ZnTe (zinc telluride) (P6_422, no. 181); r2SCANh; theoretical largest E_g near the Fermi energy: 1.471 eV; theoretical E_gap (HOMO-LUMO): 1.471 eV [experiment: ZnTe (F-43m): band gap 2.3 eV (bulk)]